CrCo₂Si [#225], Cr-site Nb, 1 out of 8
functional: DFT (PBEsol)
energy of substitution: -0.2 eV

wurtzite beryllium telluride, Te-site As, 1 out of 18
functional: RPBE
remark: doubtful: it includes the strain energy of another functional's geometry
energy of substitution: 1.2 eV

PbSi5C6 [Cm], Ge substituting for Si (site 3 of 5), 1 in 10
functional: DFT-LDA
remark: doubtful: it includes the strain energy of another functional's geometry
energy of substitution: 1.1 eV

CuMnSb [I-4m2], Cd substituting for Sb, 1 in 8
functional: DFT-LDA
remark: doubtful: it includes the strain energy of another functional's geometry
energy of substitution: 0.7 eV

ordered Ge₀.₁₂₅Si₀.₈₇₅ [#146], Ge-site N, 1 out of 4
functional: WC
remark: doubtful: it includes the strain energy of another functional's geometry
energy of substitution: 0.0 eV

Ti4Nb3Al9 [P4/mmm], V substituting for Ti (site 2 of 3), 1 in 8
functional: optB88-vdW
remark: doubtful: it includes the strain energy of another functional's geometry
energy of substitution: 0.5 eV

indium gallium zinc oxide [#160], O-site F (next to 1 Ga and 3 In), 1 out of 16
functional: DFT (PBE)
energy of substitution: -0.2 eV

ZnCdSn₂O₆ [#146], Sn-site In (site 2 of 2), 1 out of 8
functional: PET-OMAD-S (machine-learned potential)
energy of substitution: 1.4 eV